Computed values

1. K4B10O15(OH)4 [C2/c], H vacancy, site 8f at 0.17 0.09 0.85: r2SCAN with HSE06 band edges (+/0) donor level above the valence band 1.07 eV, (+/0) donor level below the conduction band 5.94 eV, (0/-) acceptor level above the valence band 2.02 eV, (0/-) acceptor level below the conduction band 4.99 eV
2. CrPdO$_{4}$ [#109]: r2SCAN meta-GGA stiffness constant D in the magnon dispersion E = Dq² 121 meV Å², magnetic exchange stiffness (A$_{ex}$) 1.6 pJ/m
3. CaGa2S4 [Fddd], Gd on Ca's site, site 8a at 0.12 0.12 0.12: r2SCAN with HSE06 band edges (remark: 4f levels left out) (+/0) donor level below the conduction band 0.76 eV, (0/-) acceptor level below the conduction band 0.35 eV
4. WLa$_{6}$O$_{12}$ [#148], Co at the W position (Co$_\text{W}$): r2SCAN with HSE06 band edges (+/0) donor level above the valence band 1.23 eV, (+/0) donor level below the conduction band 3.34 eV, (0/-) acceptor level above the valence band 1.24 eV, (0/-) acceptor level below the conduction band 3.33 eV
5. Bi$_{2}$O$_{3}$ [#14], interstitial Bi (Bi$_\text{i}$): r2SCAN with HSE06 band edges (remark: further charges may be stable) zero-phonon transition energy for hole capture by the q = +1 defect 1.70 eV, relaxation energy E$_{rel}$ (hole capture, initial charge +1) 0.68 eV, ⟨ħω⟩ (h⁺ capture, initial q = +1) 37 meV, lower bound on the HR factor for hole capture at charge +1 18.5, classical hole capture barrier from the configuration coordinate diagram (initial charge +1) 0.37 eV, PL peak position for radiative hole capture by the +1 charge state 1.01 eV
6. K2Hg2NiBr8 [C2/m]: HSE06 hybrid DFT calculated bandgap energy 2.75 eV
7. Al$_{3}$AuSc$_{3}$Si$_{2}$ [#189]: r2SCAN meta-GGA Au-site V$_{zz}$ -6.59 ×10²¹ V/m², EFG asymmetry parameter η at the Au site 0.00
8. interface between Al$_{3}$Sc(111) and SiO$_{2}$(001) (α-cristobalite type): r2SCAN+rVV10 (remark: this method failed its lab check) work of separation 0.67 J m⁻², work of adhesion (limited to the metal's work of cohesion) 0.67 J m⁻², wetting angle θ 124 °
9. Cu$_{2}$GeS$_{3}$ [#44]: r2SCAN meta-GGA root mean square displacement (RMSD) of Cu along the crystallographic a axis at 298 K 0.117 Å, Cu rms displacement from equilibrium along b, ⟨u_b²⟩^(1/2), at 298 K 0.117 Å, u$_{rms}$,∥c(Cu, 298 K) 0.120 Å, root mean square displacement (RMSD) of Ge along the crystallographic a axis at 298 K 0.086 Å, Ge rms displacement from equilibrium along b, ⟨u_b²⟩^(1/2), at 298 K 0.083 Å, u$_{rms}$,∥c(Ge, 298 K) 0.088 Å
10. InPtIrSc [#119], 193Ir nuclear gamma resonance (NGR) spectrum: r2SCAN meta-GGA Ir quadrupole splitting 1.18 mm/s, Ir-site V$_{zz}$ 7.65 ×10²¹ V/m², EFG asymmetry parameter η at the Ir site 0.00
11. rutile HfO$_{2}$ [#136], N at the O position (N$_\text{O}$), in the growth that favours it most: r2SCAN with HSE06 band edges (remark: further charges may be stable) E$_{f}$(q = 0, E$_{F}$ = E$_{VBM}$) 2.44 eV, E$_{f}$(q = -1, E$_{F}$ = E$_{VBM}$) 4.35 eV
12. Al$_{2}$IrNiCo$_{2}$Fe$_{2}$ [#115]: r2SCAN+SOC m$_{orb}$(Ir) for M ∥ [110] 0.058 Bohr magnetons, m$_{orb}$(Al) for M ∥ [110] -0.002 Bohr magnetons
13. inverse spinel Zn2SnO4 [Imma], Cl on O's site, site 8h at 0 0.02 0.23, in the growth that favours it most: r2SCAN with HSE06 band edges E$_{form}$ (E$_{F}$ at midgap) 0.15 eV
14. GaFe$_{3}$Zr$_{2}$ [#194]: r2SCAN+SOC m$_{orb}$(Zr) for M ∥ c -0.019 Bohr magnetons, m$_{orb}$(Fe) for M ∥ c 0.051 Bohr magnetons, orbital moment per Fe atom (M ∥ a) 0.046 Bohr magnetons
15. AgBaAs [#194]: HSE06+SOC intrinsic Seebeck coefficient along the a axis at 300 K 84 μV/K
16. SrPdGa2 [R-3m]: r2SCAN meta-GGA visible transmittance T$_{vis}$ at a film thickness of 10 nm 52 %